Simulation summary

reaction Mo(N(CH3)2)(NH3)* → Mo(HN(CH3)2)(NH2)* on Mo/N-terminated β-Mo2N(001) by RPBE//rev-vdW-DF2 (remark: this method puts whole depositions too far uphill) -> reaction energy (each species adsorbed separately) -0.32 eV
the reaction CH3CH* → CH3* + CH* on Ir(111) by r2SCAN+rVV10//rev-vdW-DF2 (remark: not checked against measurements) -> reaction energy (each species adsorbed separately) -0.55 eV
dissociation of adsorbed cyclo[C(CHCH)CHCHCHCHCH] into cyclo[C(CCH)CHCHCHCHCH]* and H* on Mo(110) by RPBE//rev-vdW-DF2 (remark: not checked against measurements) -> reaction energy (each species adsorbed separately) -0.62 eV
carbon-doped oxide (SiCOH) with two CH3 for every three Si (amorphous Si₂₇C₁₈O₄₅H₅₄ model), reaction Si-O + H2S → Si-SH + H-O of one molecule with one Si-O bond, minimum encountered when sampling such bonds by rev-vdW-DF2 on r2SCAN+rVV10 geometries (remark: the same calculation in r2SCAN+rVV10 missed its lab check on reaction energies; the glass is a bond-switching model) -> reaction energy (from the free gas and the empty glass, negative if favourable) 0.15 eV